With MACE-MPA-0 (machine-learned potential), we obtain for Cu$_5$AgCo (space group R3m) a Voigt–Reuss–Hill shear modulus of 45.87 GPa, a Young's modulus E in the Hill approximation of 122.8 GPa, a C$_{11}$ of 216.3 GPa, a C$_{12}$ of 104.4 GPa, a C$_{13}$ of 73.19 GPa and a C$_{33}$ of 210.9 GPa.
With GGA-PBEsol, we obtain for NbTa$_2$Sb (space group P4$_2$/mmc) an electronic density of states near the Fermi level (within about 0.4 eV) of 0.571 states/eV per atom.
Calculations on CoFe$_7$ (100) (space group I4/mmm) (7.9 Å film) with HSE yield an electronic density of states near the Fermi level (within about 0.2 eV) of 0.437 states/eV per atom, a degree of spin polarisation around E$_F$ of -38.18 % and a max. atomic spin moment m$_s$ of 3.223 μ_B.
Calculations on Ga$_6$AuRu$_5$ (001) (space group Immm) (6.4 Å film) with r2SCAN+rVV10+SOC yield a work function of 4.87 eV.